Task: estimate the r2SCAN with HSE06 band edges result for a Ge-for-Al substitution (Ge_{Al}) in CuAu-I AlAs2Ga (an ordered alloy, in the growth that favours it most, with chemical potentials relative to the elements of 0 eV for Ge and -1.13 eV for Al) (remark: not checked against measurements).
Answer: defect formation energy ΔHD,q (q = +1, EF = EV) -0.57 eV, defect formation energy ΔHD,q (q = -1, EF = EV) 3.06 eV and formation energy with the Fermi level at midgap 0.35 eV